First-principles data

GGA-PBEsol run on a-SiO2 surface at a coverage of 4.1 OH/nm², band of the skeletal bend at CH bonded to two C and Ru (mixed with the bend of CH bonded to two C and Ru; skeletal bend at Ru bonded to five C and two O; one mode per cell) at the reacting site before the step O-H* + O-Ru(C5H5)* → (O)2Ru* + CpH (earlier: RuCp2 binds at O-H and loses Cp as CpH), slab model with a cell area of 1.5 nm² (remark: such values missed their lab check in r2SCAN+rVV10; one small patch, and a learned potential made the glass) finished: ν̃_harm = 796 1/cm
r²SCAN run on A-La2O3, Al replacing La neighboring Hf replacing La, charge -1, C1 symmetry, atom: the defect's Al, with 4 O, 1 Hf and 1 La as neighbours finished: on-site force constant along the stiffest axis (all other atoms fixed) = 29.1 eV/Å², on-site IFC (intermediate axis, other atoms fixed) = 26.1 eV/Å², on-site force constant along the softest direction (all other atoms fixed) = 18.6 eV/Å²
r2SCAN+rVV10 run on single Zr adatom on the Al(111) surface (remark: this method missed its lab check on barriers) finished: hopping diffusion barrier E_hop along the lowest-barrier direction = 0.112 eV
LAK with a full core hole on r2SCAN geometries run on In-Ga-Zn oxide (amorphous, 3:1:1 metal atomic ratio), O atom (neighbours Ga at 1.87 Å (which has 4 O), In at 2.09 Å (5 O), In at 2.16 Å (5 O)), sample 6, generated by quenching, no defect introduced, smeared by 1 eV, energy axis anchored to the peak position measured for ZnO (remark: not checked against measurements; a learned potential made the glass) finished: cross section at the 1st of 4 maxima in the O K-edge NEXAFS spectrum = 1.04 Mb, peak absorption cross section at the oxygen K edge (2nd peak out of 4) = 0.88 Mb, O K-edge NEXAFS cross section at the 3rd of 4 maxima = 0.48 Mb, peak absorption cross section σ_peak at the oxygen K edge (4th peak out of 4) = 0.43 Mb
HSE06 on r2SCAN+rVV10 geometries run on antipolar Pbca-ZrO2 with 12.5% of the host cations replaced by lanthanum and 3.12% of the oxygen sites left vacant to compensate, ε_xx = ε_yy = +2% referred to the polar phase's (001) plane, this phase's own lowest-energy orientation, one SQS realization, Zr28La4O62 (remark: not checked against measurements; the polar phase is strongly distorted) finished: highest occupied state relative to that of the polar Pca2_1 film (anion alignment) = -0.07 eV, conduction-band-minimum shift from the polar Pca21 film's value, anion-aligned = -0.03 eV
r2SCAN with a full core hole run on amorphous indium zinc oxide with an atomic In:Zn ratio of 1:5, O atom (neighbours Zn at 1.94 Å (which has 4 O), Zn at 1.96 Å (4 O), Zn at 2.00 Å (4 O), In at 2.20 Å (6 O)), sample 1, generated by quenching, no defect introduced, smeared by 1 eV, energy axis anchored to the peak position measured for ZnO (remark: such values missed their lab check; a learned potential made the glass) finished: oxygen K-edge photoabsorption onset (defined by σ reaching 0.25 Mb) = 532.40 eV, E_centroid (O K-edge XAS, 528–548 eV) = 538.33 eV, O K-edge XAS peak position (1st of 2 peaks) = 534.5 eV, O K-edge NEXAFS peak energy (2nd peak out of 2) = 544.1 eV
LAK with a full core hole on r2SCAN geometries run on low-density amorphous InGaZnO4 (4.75 g/cm³), O atom (neighbours Zn at 1.82 Å (which has 3 O), In at 2.07 Å (6 O), In at 2.12 Å (5 O)), sample 7, generated by quenching, no defect introduced, smeared by 1 eV, energy axis anchored to the peak position measured for ZnO (remark: not checked against measurements; a learned potential made the glass) finished: cross section at the 1st of 3 maxima in the O K-edge NEXAFS spectrum = 0.76 Mb, peak absorption cross section at the oxygen K edge (2nd peak out of 3) = 0.58 Mb, O K-edge NEXAFS cross section at the 3rd of 3 maxima = 0.59 Mb
TASK run on substitutional germanium (Ge_Ga) with additional hydrogen near the a-HfO2/a-InGaZnO4 heterointerface, a-InGaZnO4 side of interface 1, d = 2.9 Å (remark: one site in one model; shallow levels aren't counted; includes a wider rearrangement of the stack) finished: stable charge state at the a-InGaZnO4 VBM = 2 e, q(E_F = E_CBM), a-InGaZnO4 = 0.00 e
TASK run on Zn_Si near the a-SiO2/a-InGaZnO4 interface (model 2), z = 1.9 Å into a-SiO2 (z = 0 at interface 2), bonding neighbors: 4 O (remark: one site in one model; includes a wider rearrangement of the stack; involves a charge at which the stack's own anions bond to each other; not converged with the cell's size; the same calculation in HSE06 missed its lab check) finished: defect level (0/-2) above E_V of a-InGaZnO4 = 0.61 eV
binary-encounter-Bethe (BEB) theory on G0W0 levels//ωB97X-D3(BJ) run on gaseous Ga(SiH3), name: (silyl)gallium (remark: not checked against measurements) finished: electron kinetic energy at the ionisation cross-section peak (E_peak) = 55 eV
B3LYP-D4/C-PCM with no outer waters run on aqueous [Cu(NH3)5(H2O)]³⁺, octahedral, triplet finished: d_min(Cu–NH3) = 2.043 angstrom, longest copper–ammine bond distance = 2.068 angstrom, Cu–OH₂ distance = 2.102 angstrom
r2SCAN+rVV10//rev-vdW-DF2 run on reaction SiH3N(CH3)2* → N(CH3)2* + SiH3* on Ni-terminated δ-Ni2Si(100) (axes b < a < c) precovered with 5.7 CO per nm², periodic surface cell of 1.05 square nanometres (remark: the same calculation in rev-vdW-DF2 missed its lab check on clean surfaces' barriers; the layer rearranges into a higher form than its reference, and a lower one may exist; an adsorbed state may be short-lived; it may split as it lands; only an estimate, as no saddle converged) finished: activation energy (E_a) relative to the adsorbed reactant state = 0.81 eV
r2SCAN+rVV10 run on CuCl(110), reaction Cu(NMe3)* + NMe3(g) → Cu(NMe3)2* at a top Cu atom (originally bonded to 3 Cl), 1.60 nm² cell (remark: not checked against measurements; the whole slab distorted, so it may not be the real surface) finished: ligand uptake energy (negative = exothermic) = -0.72 eV
r²SCAN run on wurtzite-type GaN with magnesium substituted on 8.33% and zirconium on 8.33% of the cation sites, (0001) thin film, in-plane biaxial strain +2%, one Ga40Mg4Zr4N48 quasirandom supercell, homogeneous ferroelectric switching along the path through the planar h-BN-like configuration (remark: the same calculation in r2SCAN+rVV10 missed its lab check; real films switch at far lower fields) finished: intrinsic switching field from the maximum slope of the energy path, forward = 28.4 MV/cm, backward-switching intrinsic E_c, from the steepest gradient of the energy–polarization path = 28.2 MV/cm
r²SCAN run on RuAl intermetallic in Pm-3m, vacancy-mediated migration of Pd, starting pair Pd_Al–V_Al, lowest pair with Pd at Ru's site, elemental or spontaneous-vacancy rich limits, no competing compounds (remark: this method missed its lab check; a structure wasn't relaxed in its final electronic state; a lower, disordered structure isn't counted; an upper bound; the vacancy wasn't relaxed in its final electronic state; diffusion in real samples may be far faster) finished: activation energy of diffusion with equilibrium vacancies, Ru-rich = 5.19 eV, activation energy of diffusion with equilibrium vacancies, Al-rich = 6.61 eV
TASK on r2SCAN+rVV10 geometries run on (001)-oriented polar orthorhombic Hf0.5Zr0.5O2 (space group Pca2_1) between short-circuited oxygen-terminated IrO2(100) electrodes, 8 cation planes thick, ordered alloy, rutile IrO2 strained to fit the film, abrupt single-domain model, polarization counted from cubic fluorite, with 1/2 N added for each outermost cation at its top interface (remark: not checked against measurements; an electrode reconstructed) finished: up-minus-down polarization difference in n-type SBH, averaged over both electrodes = 0.92 eV
HSE run on monoclinic ZrO2, Cl replacing O neighboring N replacing O, charge +1, spin 1/2, on the O site with 3 Zr at a mean 2.09 Å and the O site with 3 Zr at a mean 2.09 Å, about C1 symmetry, nucleus: Zr with 6 O at 2.06 to 2.30 Å and 1 N at 2.16 Å, 2.16 Å from the atom with the most spin (remark: this charge is never the stable one; the isotropic part is numerically unsure by about 3 MHz; the isotropic part lacks core polarization) finished: ⁹¹Zr isotropic hyperfine coupling constant = 12.5 MHz
rev-vdW-DF2//r2SCAN+rVV10 run on (2×1)-reconstructed Si(100) carrying one F on every dimer atom, etch step (*Ge)(*Si)(*SiF)SiF + F(g) → Si-F-Si, with the radical bridging the two atoms whose bond has parted (F• breaking the Si-Si dimer bond; Ge in place of one of the site's Si neighbours), in-plane supercell area: 1.18 nm2 (remark: not checked against measurements; the product isn't quite the equation's) finished: ΔE_rxn (separated reactants → product, most favourable site found) = -4.14 eV
r2SCAN+rVV10 run on single Zr adatom on the Au(111) surface (remark: this method missed its lab check on metal adatoms; the adatom is metastable, as it's lower once it enters or rearranges the surface) finished: E_ad, free-atom reference (negative for exothermic adsorption) = -4.602 eV
DD-r2SCAN run on monoclinic HfO2, La replacing Hf neighboring W replacing Hf, energetically preferred configuration in each charge state (remark: the supercell may bias an open shell's anisotropy; not checked against measurements) finished: lowest principal value of the force dipole tensor at defect charge q = 0 (positive when it dilates the crystal) = 6.7 eV, second-largest principal component of the elastic dipole tensor for charge state 0 (positive if the defect expands the lattice) = 14.0 eV, elastic dipole tensor, max. principal value (q = 0, > 0 for expansion) = 16.8 eV
rev-vdW-DF2 run on elementary step RhCl(CO)2* + O* ⟶ RhCl(CO)* + CO2* on O-precovered Rh(111) at 9.9 O per nm², periodic surface cell of 1.01 square nanometres (remark: this method missed its lab check on clean surfaces' barriers; the layer rearranges into a higher form than its reference, and a lower one may exist; the search may have missed a lower arrangement of the layer; the barrier may be too low, as DFT didn't follow the whole path; DFT didn't follow the whole path) finished: ΔE‡ from the separately adsorbed reactants = 1.32 eV
r²SCAN run on palladium silicide (PdSi) in Pnma, free-standing 0.99 nm diameter [010] nanowire, wire stoichiometry Pd9Si9, 18-atom 1D unit cell, axial current, 300 K, resolved by projection on spheres around the atoms finished: ballistic conductance projected onto the under-coordinated atoms, normalised to the total = 82.0 %
r²SCAN run on Mo in Im-3m, ordered alloy with Si on 1 of 16 Mo sites, neutral Mo15Si supercell, space group Pm-3m, uniaxial tension along [100], transverse stresses relaxed finished: deformation energy ΔE at 15% strain in tension = 248.1 meV/atom
PBEsol on HSE06 geometries run on HfZrO4 in Pc, Y on Hf's site next to interstitial H, polar orthorhombic phase, Hf and Zr in alternate (001) planes, charge +1, spin 1/2, about C1 symmetry, nucleus: O with 2 Zr at 2.11 to 2.16 Å, 1 O at 2.34 Å and 1 Y at 2.38 Å, with the most spin finished: isotropic part of the ¹⁷O hyperfine tensor = -26.7 MHz, A_dip(¹⁷O) (A∥ = A_iso + 2A_dip) = -68.2 MHz, electric quadrupole interaction constant eQV_zz/h of O-17 = -6.92 MHz, Voronoi spin population of the atom = 0.451 electrons
rev-vdW-DF2 run on adsorbed Al(CH2CHCH2)(CH3)2 on Al-terminated NiAl(100) finished: shortest bond between an Al atom of the adsorbate and an Al atom of the surface = 2.64 angstrom, closest C(ads)–Al(surf) contact = 2.02 angstrom, length of the longest Al-C bond within the adsorbed species = 2.29 angstrom, C-C bond length of the adsorbed species = 1.53 angstrom
non-spin-polarized r2SCAN+rVV10//rev-vdW-DF2 run on splitting of CH2OH* into co-products CH2* and OH* on the (100) face of iridium (remark: the same calculation in rev-vdW-DF2 missed its lab check; these minima needn't be the lowest) finished: forward barrier height from the neighboring reactant-side minimum to the saddle point = 0.602 eV, reverse activation barrier from the local minimum immediately after the transition state = 1.406 eV
r²SCAN run on C diffusion along the coincidence interface of Mo(110) with TiN(001), 12:10 lattice match, 26.2° rotation, strains of -1.9% and -4.1% in TiN (remark: this method missed its lab check; an idealized interface) finished: excess energy of C on a substitutional site over the most favorable C configuration there = 1.62 eV, E(C_i) − E(most stable C state there) = 0.00 eV
LAK on r2SCAN geometries run on amorphous In-Zn oxide (In:Zn = 5:1), O atom (bonded to 3 In and 1 Zn; 3.87 Å from the defect) at interstitial H (charge -1; as H on metal; nearest metals In at 1.8 Å, Zn at 1.9 Å, In at 2.8 Å, Zn at 2.9 Å and In at 2.9 Å) (remark: such values missed their lab check; a learned potential made the glass; usually not the lowest form at this charge) finished: ¹⁷O QCC (C_Q) = 1.53 MHz
HISS run on As dangling bond (backed by one As, one Ga and one In) with added Cl near the interface of Al2O3 on As-terminated In0.5Ga0.5As(001), in In0.5Ga0.5As, 1.3 Å from the lower As-terminated In0.5Ga0.5As(001)/Al2O3 interface (no. 2) (remark: one site in one model; the site was built around H, so may be tight; a lower structure may be missing; the passivant doesn't stay bonded at the defect; the defect moves or rebonds away from this site; not checked against measurements) finished: E_b(Cl) at constant q = -1 (vs. free Cl atom, E_b > 0 means bound) = 2.34 eV, binding energy relative to an isolated Cl atom with the Fermi level at the conduction band minimum of In0.5Ga0.5As (positive = bound) = 2.52 eV
r2SCAN on HSE06 geometries run on 4H-SiC in P63mc, Ta replacing Si, 4H polytype, charge 0, spin 1/2, on the quasi-cubic site of Si, about C1 symmetry, nucleus: Si with 4 C at 1.85 to 1.89 Å, 3.18 Å from the atom with the most spin, mean of 2 alike (remark: not fully relaxed; the isotropic part lacks core polarization) finished: ²⁹Si isotropic hyperfine coupling constant = -31.9 MHz, axial component b of the ²⁹Si hyperfine tensor (A∥ = a + 2b) = -1.58 MHz
r2SCAN-D4//ωB97X-D3(BJ) run on gas-phase adduct of Nb(CH3)3Cl2 with CH3OH preceding protonolysis to Nb(CH3O)(CH3)3Cl and HCl, singlet state (remark: not checked against measurements) finished: ΔH(298 K) relative to separated reactants = -21.7 kJ mol⁻¹
optB88-vdW on rev-vdW-DF2 geometries run on unpassivated (110) face of rutile-structured SnO2, ordered monolayer of the alcohol C18H38O (R-OH → RO* + H*, R = octadecyl, H* on a surface anion), 3.11 × 10¹⁴ molecules/cm², 2 per cell (remark: this kind of calculation missed its lab check; sensitive to the slab's thickness; such changes were mostly too negative) finished: Φ_coated − Φ_uncoated (step in E_vac at zero band bending) = -1.20 eV